Calculated properties

phonons alone in r2SCAN, at 300 K run on BeNiSi [No. 62] finished: mean free path of electrons at 300 K in r2SCAN = 17.8 nm
phonons alone in r2SCAN, at 300 K run on Cu3Co3S8 [R-3m] finished: mean free path of electrons at 300 K in r2SCAN = 3.3 nm